Within hybrid DFT (HSE06), rhombohedral InTi$_{4}$Te$_{8}$ (R3m) is found to have a calculated minimum vertical gap between the valence and conduction bands of 0.69 eV.
Within r²SCAN shifted to the HSE06 gap+SOC, hexagonal Te$_{2}$Se (P6$_{3}$mc) is found to have a n$_{⊥c}$ (λ = 589 nm) of 5.56 and a n$_{c}$(589 nm) of 6.72.
Within hybrid DFT (HSE06), Cd(HF)(AsF6)2 (P21/c) is found to have a calculated energy band gap of 7.0 eV.
orthorhombic K$_{2}$InSn$_{2}$Cl$_{7}$ (Imm2) was studied in r²SCAN+rVV10, where its energy separation between the two highest valence bands equals 0.31 eV.
cubic MoCr (Pm$\bar{3}$m) was studied in DFT (r2SCAN), where its calculated energy band gap equals 0.0 eV.
Within DFT (r2SCAN), hexagonal UCoGe (P6$_{3}$/mmc) is found to have a volume per atom of 18 Å3/atom.
trigonal CrRhAsO$_{6}$ (P$\bar{3}$1c) was studied in r²SCAN+U, where its magnetic moment per atom equals 0.2 μB/atom.
Within DFT (r2SCAN), tetragonal Pd$_{2}$Pt$_{4}$In$_{2}$B (I4/mmm) is found to have a mean Bader effective charge Q$_{B}$ of Pd of -0.17 e, a mean Bader effective charge Q$_{B}$ of Pt of -0.54 e, a mean Bader effective charge Q$_{B}$ of In of 1.02 e and a mean Bader effective charge Q$_{B}$ of B of 0.47 e.
tetragonal Rb$_{2}$MnF$_{5}$ (P4/mmm) was studied in r²SCAN+U, where its magnitude of the Mn quadrupole coupling constant equals 53.0 MHz and its highest ν$_{NQR}$(Mn) equals 15.9 MHz.
Within DFT (r2SCAN), monoclinic NbMoSi$_{4}$ (P2) is found to have a smallest silicon–silicon separation d$_{min}$ of 2.53 angstrom, a d$_{NN}$(Mo–Si) of 2.55 angstrom and a d$_{NN}$(Nb–Si) of 2.58 angstrom.
Within DFT (r2SCAN), rhombohedral Fe$_{6}$Si (R$\bar{3}$m) is found to have an incompressibility of 164 GPa.
Within r²SCAN+SOC, tetragonal LuBiV$_{2}$O$_{8}$ (I$\bar{4}$m2) is found to have a hole-band spin splitting of 20 meV and a conduction-band spin splitting of 140 meV.
orthorhombic RbAuUSeS$_{2}$ (Cmcm) was studied in r²SCAN+rVV10, where its mean Bader effective charge Q$_{B}$ of Rb equals 0.82 e, its mean Bader effective charge Q$_{B}$ of Au equals -0.08 e, its mean Bader effective charge Q$_{B}$ of U equals 2.04 e, its mean Bader effective charge Q$_{B}$ of Se equals -0.84 e and its mean Bader effective charge Q$_{B}$ of S equals -0.97 e.
tetragonal LaCu$_{2}$AlGe (P4/nmm) was studied in DFT (r2SCAN), where its volume per atom equals 18 Å3/atom.
Within DFT (r2SCAN), monoclinic CrCo$_{3}$P$_{4}$ (Pm) is found to have an incompressibility of 173 GPa.
Within DFT (r2SCAN), tetragonal Ni$_{12}$SnSb$_{3}$ (P4/mmm) is found to have a reflectance at 450 nm of 46 %, a reflectance at 550 nm of 58 %, a reflectance at 633 nm of 66 % and a reflectance at 650 nm of 66 %.
monoclinic Ba$_{2}$LaWO$_{6}$ (C2/m) was studied in r²SCAN+U, where its electron effective mass at 3° from the normal to the bc plane equals 0.66 m_e, its effective mass m$_{n}$* for electrons 3° away from the c axis equals 1.3 m_e and its conduction-band effective mass along b equals 1.3 m_e.
Within r²SCAN+U, monoclinic Ba$_{3}$HfV$_{2}$O$_{9}$ (C2) is found to have an average electron effective mass of 1.90 m_e.
YFe4Si (Cmmm) was studied in DFT (r2SCAN), where its mean Bader atomic volume of yttrium equals 14.5 Å^3, its mean Bader atomic volume of iron equals 13.8 Å^3 and its mean Bader atomic volume of silicon equals 17.6 Å^3.
Within r²SCAN+U shifted to the HSE06 gap, triclinic CuCo$_{2}$(AsO$_{4}$)$_{2}$ (P$\bar{1}$) is found to have a direct-transition absorption onset at α = 1 × 10⁴ cm⁻¹ of 3.63 eV, a calculated offset of the absorption onset above the band gap of 0.46 eV, a direct-transition absorption onset at α = 10 × 10⁴ cm⁻¹ of 3.99 eV, a coefficient of direct absorption for 589 nm light of 0.00 per μm and an ideal solar cell efficiency for a 0.5 μm thick absorber with direct absorption only of 1.2 %.
tetragonal CaIr$_{4}$Si$_{3}$ (P4/mmm) was studied in DFT (r2SCAN), where its volume per atom equals 16 Å3/atom.
cubic LiTl$_{2}$InF$_{6}$ (Fm$\bar{3}$m) was studied in DFT (r2SCAN), where its energy separation between the two highest valence bands equals 0.00 eV.
LaCoN (P42/mmc) was studied in DFT (r2SCAN) (remark: With all its spins parallel, the crystal lies 7.9 meV per spin above this order in r2SCAN, which is far more than in the model. So its spins don't follow the model, and none of these values can be relied on), where its Curie–Weiss temperature equals 715 K.
Within r²SCAN+rVV10 shifted to the HSE06 gap, rhombohedral TlPaSe$_{3}$ (R$\bar{3}$) is found to have a n$_{⊥c}$ (λ = 589 nm) of 3.51 and a n$_{c}$(589 nm) of 3.31.
Within r²SCAN+rVV10 shifted to the HSE06 gap, Cs3KNp2Te6 (C2/m) is found to have a long-wavelength index of refraction of 2.45, an optical permittivity ε$_{opt}$ of 5.99, a refractive index at 589 nm of 2.92, a long-wavelength birefringence of 0.170, a Δn(589 nm) of 0.552 and a direct-transition absorption onset at α = 1 × 10⁴ cm⁻¹ of 1.79 eV.
Within r²SCAN+rVV10 shifted to the HSE06 gap, triclinic Eu(H$_{2}$PO$_{4}$)$_{2}$ (P1) is found to have a direct-transition absorption onset at α = 1 × 10⁴ cm⁻¹ of 4.36 eV, a calculated offset of the absorption onset above the band gap of 1.26 eV, a direct-transition absorption onset at α = 10 × 10⁴ cm⁻¹ of 10.23 eV, a coefficient of direct absorption for 589 nm light of 0.00 per μm and an ideal solar cell efficiency for a 0.5 μm thick absorber with direct absorption only of 0.4 %.
CsIrWO6 (Imma) was studied in DFT (r2SCAN), where its density of states at the Fermi energy equals 0.33 per eV per atom.
Ge2AsTe3 (Immm) was studied in r²SCAN+rVV10, where its free-carrier plasma energy without interband screening equals 6.30 eV, its minimum Drude plasma frequency over polarization directions equals 5.91 eV, its lowest plasmon frequency equals 5.90 eV, its −ε$_{1}$/ε$_{2}$ at 633 nm equals 1.4, its solar absorptance at zero transmittance equals 17 % and its luminous transmittance of a 10 nm thick film equals 12 %.
Ba4Nb14O23 (Cmmm) was studied in DFT (r2SCAN), where its C11 equals 295 GPa, its C12 equals 111 GPa, its C13 equals 94.7 GPa, its C22 equals 307 GPa, its C23 equals 88.5 GPa and its C33 equals 464 GPa.
Within DFT (r2SCAN), tetragonal AgCuIrF$_{6}$ (P4$_{2}$nm) is found to have a magnetic moment at the Ag site of 0.07 μB, a magnetic moment at the Cu site of 0.56 μB and a magnetic moment at the Ir site of 0.13 μB.
monoclinic Fr$_{3}$CoO$_{3}$ (P2$_{1}$/m) was studied in hybrid DFT (HSE06), where its size of the largest magnetic moment inside any cobalt atomic sphere equals 2.72 μB and its size of the largest magnetic moment inside any oxygen atomic sphere equals 0.34 μB.
monoclinic Rb$_{3}$NpO$_{4}$(OH)$_{2}$·3H$_{2}$O (C2/c) was studied in DFT (r2SCAN), where its mean Bader effective charge Q$_{B}$ of Rb equals 0.89 e, its mean Bader effective charge Q$_{B}$ of Np equals 2.91 e, its mean Bader effective charge Q$_{B}$ of O equals -1.16 e and its mean Bader effective charge Q$_{B}$ of H equals 0.61 e.